DFT results

compound; symmetry; theory; result; measured
KCaInCl6; P-31c; r²SCAN+rVV10; theoretical minimum direct band gap 4.53 eV; -
ZrNAt; Pmmn; r²SCAN+rVV10; conduction-band effective mass 0.45 m_0; -
Ca3Au8Si3; #12; r2SCAN meta-GGA; "average QTAIM charge of Ca 1.46 e; average QTAIM charge of Au -0.78 e; average QTAIM charge of Si 0.64 e"; -
C2H6ClNO4S2; #14; r²SCAN+rVV10; "electric field gradient (EFG) V_zz at nitrogen nuclei -13.9 ×10²¹ V/m²; EFG asymmetry (N) 0.44; abs(C_Q) for N 6.86 MHz; position of the highest-frequency peak in the nitrogen NQR spectrum 5.90 MHz; electric field gradient (EFG) V_zz at chlorine nuclei 55.1 ×10²¹ V/m²; EFG asymmetry (Cl) 0.06"; -
TlInF6; P-31c; r2SCAN meta-GGA; "electron mass m* in the basal (ab) plane 0.52 m_0; effective electron mass in the c direction 0.47 m_0"; -
ordered CaIn0.75Al0.25; #123; r2SCAN meta-GGA; atomic volume 27.6 Å3/atom; -
CuFe2O4; #91; HSE06 hybrid DFT; "largest absolute integrated magnetization in any Fe atomic sphere 3.95 μB; largest absolute integrated magnetization in any Cu atomic sphere 0.73 μB"; -
Tl2CdGeSe4; #121; r²SCAN+rVV10; theoretical direct gap E_g,dir with spin-orbit coupling included 0.69 eV; band gap = 1.71 eV (tetragonal)
SrPd2P4; #70; r2SCAN meta-GGA; "mean Bader basin volume V_Bader of Sr 19.0 Å^3; mean Bader basin volume V_Bader of Pd 19.7 Å^3; mean Bader basin volume V_Bader of P 18.5 Å^3"; -
Ni3AsS; #26; r2SCAN meta-GGA; "electric field gradient (EFG) V_zz at arsenic nuclei 10.7 ×10²¹ V/m²; EFG asymmetry (As) 0.18; abs(C_Q) for As 80.2 MHz; position of the highest-frequency peak in the arsenic NQR spectrum 40.3 MHz; electric field gradient (EFG) V_zz at sulfur nuclei -1.84 ×10²¹ V/m²; EFG asymmetry (S) 0.11"; -
C32H28N2O6S2; P-1; r²SCAN+rVV10; E(VB) − E(VB−1) 0.08 eV; -
BaY4Al5; #123; r2SCAN meta-GGA; "unscreened Drude plasma energy 3.33 eV; lowest principal unscreened plasma frequency 1.98 eV; lowest plasmon energy 12.33 eV; localized surface plasmon resonance quality factor −ε_1/ε_2 at 633 nm 0.09; solar absorptance of an opaque sample 42 %; light transmittance τ_v of a 10 nm layer 19 %"; -